zirconium cobalt antimonide (ZrCo₂Sb) (P6₃/mmc) was studied in PBEsol+SOC, where its density of states within about 0.2 eV of the Fermi level equals 0.911 states/eV per atom. Within r²SCAN, titanium monotelluride (TiTe) (P6̄m2) is found to have a density of states within about 0.2 eV of the Fermi level of 0.302 states/eV per atom and a mean Fermi velocity of 2.031 10⁵ m/s. the Ir-Ag-Ga compound Ir₄AgGa₃ (P4/mmm) was studied in PBEsol (remark: doubtful), where its density of states within about 0.2 eV of the Fermi level equals 0.362 states/eV per atom. Within LDA, titanium manganese sulfide (TiMnS₈) (P422) is found to have a density of states within about 0.2 eV of the Fermi level of 0.296 states/eV per atom, a shear modulus (Hill average) of 51.63 GPa, a Young's modulus (Hill average) of 128.7 GPa, an elastic constant C11 of 190.1 GPa, an elastic constant C12 of 53.82 GPa and an elastic constant C13 of 21.91 GPa. ordered Sn₀.₂₅Ge₀.₇₅S (Pmmm) was studied in PBEsol, where its density of states within about 0.2 eV of the Fermi level equals 0.038 states/eV per atom. MoCo3Si5 (P3m1) was studied in r²SCAN, where its density of states within about 0.2 eV of the Fermi level equals 0.211 states/eV per atom, its shear modulus (Hill average) equals 95.21 GPa, its Young's modulus (Hill average) equals 246.9 GPa, its elastic constant C11 equals 340.1 GPa, its elastic constant C12 equals 143.6 GPa and its elastic constant C13 equals 128.2 GPa. rhodium silver fluoride (RhAgF₆) (R3̄) was studied in r²SCAN, where its density of states within about 0.2 eV of the Fermi level equals 0.507 states/eV per atom, its spin polarisation near the Fermi level equals -99.74 % and its largest spin moment on one atom equals 0.833 μB. PdCo₃GeSi₃ (R3) was studied in HSE12, where its density of states within about 0.2 eV of the Fermi level equals 0.266 states/eV per atom.